First-principles data

ωB97M-V//r2SCAN+rVV10 predicts that the reaction O-H* + MoO2Cl2 → O-MoO2Cl* + HCl at a full inhibitor layer of hexafluoroacetylacetone (enol) (bound by Hhfac + OH* → C5HO2F6* + H2O; 2.7 per nm²), less one molecule per cell, on amorphous Al2O3 surface with an OH density of 7.2 nm⁻² (lateral cell area: 1.11 nm²) (remark: not checked against measurements; one patch of a glass that a learned potential made; the slab has a lower form) has a TS energy relative to separated reactants of 0.01 eV, a barrier height measured from the adsorbed state of 0.75 eV, an adsorbed-product state energy with respect to the isolated reactants of -0.29 eV and a ΔE, separated reactants → separated products of -0.13 eV.
ωB97M-V//r2SCAN+rVV10 predicts that the reaction [C5H13O2Si]* + Mo(cht)(CO)3 → [C5H13O2Si]Mo(cht)(CO)2* + CO (Mo(cht)(CO)3 = tricarbonyl(cycloheptatriene)molybdenum) at a full inhibitor layer of trimethoxy(propyl)silane (bound by Si(nPr)(OMe)3 + H* → SiC5H13O2* + CH4O; 2.8 per nm²), less one molecule per cell, on amorphous SiO2 surface with an OH density of 4.1 nm⁻² (lateral cell area: 1.45 nm²) (remark: not checked against measurements; from a constrained structure, not a true saddle; one patch of a glass that a learned potential made; the constraint may raise the top; the slab has a lower form) has a TS energy relative to separated reactants of 0.96 eV and a barrier height measured from the adsorbed state of 1.99 eV.
optB88-vdW//r2SCAN+rVV10 predicts that the reaction Ru(EtCp)2 → C14H17Ru* + H* (by C-H scission; Ru(EtCp)2 = bis(ethylcyclopentadienyl)ruthenium) at a full inhibitor layer of trichloro(propyl)silane (bound by Si(nPr)Cl3 → SiC3H7Cl* + 2 Cl*; 1.3 per nm²), less one molecule per cell, on Ru(0001) (clean surface) (lateral cell area: 1.57 nm²) (remark: not checked against measurements) has a TS energy relative to separated reactants of -1.90 eV, a barrier height measured from the adsorbed state of 0.49 eV, a TS energy on the inhibited surface relative to that on the uninhibited surface, each at its best site of -0.23 eV and an adsorbed-product state energy with respect to the isolated reactants of -2.63 eV.
HSE06-D3(BJ)//r2SCAN+rVV10 gives the reaction [C4H10N]H* + Hf(NMe2)4 → [C4H10N]Hf(NMe2)3* + HNMe2 (Hf(NMe2)4 = tetrakis(dimethylamido)hafnium) at a full inhibitor layer of butylamine (bound by BuNH2 → C4H11N*; 1.7 per nm²), less one molecule per cell, on amorphous Si3N4 with 4.3 NH2 and 4.3 NH per nm² (1.16 nm² cell) (remark: not checked against measurements; its edge-sharing tetrahedra may be unusually reactive; one patch of a glass that a learned potential made; the slab has a lower form) a TS energy relative to separated reactants of -0.66 eV, a barrier height measured from the adsorbed state of 0.87 eV, an adsorbed-product state energy with respect to the isolated reactants of -1.51 eV and a ΔE, separated reactants → separated products of -0.16 eV.
optB88-vdW//r2SCAN+rVV10 gives the reaction Hf(OtBu)4 → C16H35HfO4* + H* (by C-H scission; Hf(OtBu)4 = tetrakis(tert-butoxo)hafnium) at a full inhibitor layer of butylphosphonic acid (bound by BuPO3H2 → PC4H10O3* + ½ H2; 5.4 per nm²) on Cu(111) (clean surface) (lateral cell area: 1.48 nm²) (remark: not checked against measurements; a surface atom is drawn up, over an unknown barrier; from a constrained structure, not a true saddle) a TS energy relative to separated reactants of 2.21 eV, a barrier height measured from the adsorbed state of 3.12 eV and a TS energy on the inhibited surface relative to that on the uninhibited surface, each at its best site of 2.06 eV.
rev-vdW-DF2//r2SCAN+rVV10 predicts that the reaction O-H* + Hf(NMe2)4 → O-Hf(NMe2)3* + HNMe2 (Hf(NMe2)4 = tetrakis(dimethylamido)hafnium) at a full inhibitor layer of ethanol (bound by EtOH + OH* → C2H5O* + H2O; 5.9 per nm²) on amorphous HfO2 surface with an OH density of 6.7 nm⁻² (lateral cell area: 1.19 nm²) (remark: not checked against measurements; a lower path may exist; from a constrained structure, not a true saddle; one patch of a glass that a learned potential made) has a TS energy relative to separated reactants of 3.70 eV, a barrier height measured from the adsorbed state of 4.38 eV and a TS energy on the inhibited surface relative to that on the uninhibited surface, each at its best site of 5.36 eV.
HSE06-D3(BJ)//r2SCAN+rVV10 predicts that the reaction [C2H5O]* + Ru(tmm)(CO)3 → [C2H5O]Ru(tmm)(CO)2* + CO (Ru(tmm)(CO)3 = tricarbonyl(trimethylenemethane)ruthenium) at a full inhibitor layer of ethanol (bound by EtOH + OH* → C2H5O* + H2O; 4.7 per nm²), less one molecule per cell, on amorphous Ta2O5 surface with an OH density of 4.7 nm⁻² (lateral cell area: 1.27 nm²) (remark: not checked against measurements; an unconfirmed saddle; one patch of a glass that a learned potential made; the slab has a lower form) has a TS energy relative to separated reactants of 1.27 eV and a barrier height measured from the adsorbed state of 1.98 eV.
rev-vdW-DF2//r2SCAN+rVV10 gives the reaction HfCp(OMe)3 → C8H13HfO3* + H* (by C-H scission; HfCp(OMe)3 = (cyclopentadienyl)trimethoxohafnium) at a full inhibitor layer of (dimethylamino)trimethylsilane (bound by SiMe3(NMe2) → SiC5H14N* + ½ H2; 2.0 per nm²), less one molecule per cell, on W(110) (clean surface) (lateral cell area: 1.48 nm²) (remark: not checked against measurements) a TS energy relative to separated reactants of -1.89 eV, a barrier height measured from the adsorbed state of 0.81 eV and a TS energy on the inhibited surface relative to that on the uninhibited surface, each at its best site of 0.78 eV.
r2SCAN+rVV10 gives the reaction Si-H + H2 → Si-H + H2 of one molecule with one Si-H bond in a-SiC:H (42 at.% H, Si40C44H60) (typical-bond average, N = 3) (remark: barely checked against measurements; the glass is a bond-switching model; probably about 0.2 eV too low, to judge by coupled cluster on molecules) a barrier height ΔE‡ relative to the infinitely separated molecule and glass of 2.68 eV and a barrier to reaction from the molecule's energetically most favourable state beside the bond of 2.53 eV.
rev-vdW-DF2//r2SCAN+rVV10 gives the reaction [C4H9S]* + Mo(MeCp)(CO)2(NO) → [C4H9S]Mo(MeCp)(CO)(NO)* + CO (Mo(MeCp)(CO)2(NO) = dicarbonyl(methylcyclopentadienyl)(nitrosyl)molybdenum) at a full inhibitor layer of butanethiol (bound by BuSH → C4H9S* + ½ H2; 5.6 per nm²) on bare TiN(100) (1.78 nm² cell) (remark: not checked against measurements; from a constrained structure, not a true saddle; the reference layer relaxed to a lower form) a TS energy relative to separated reactants of 4.30 eV.
optB88-vdW//r2SCAN+rVV10 gives the reaction GaMe3 → C3H8Ga* + H* (by C-H scission; GaMe3 = trimethylgallium) on Mo(110) (clean surface) (lateral cell area: 1.12 nm²) (remark: r2SCAN+rVV10 missed its lab check on barriers) a TS energy relative to separated reactants of -1.07 eV.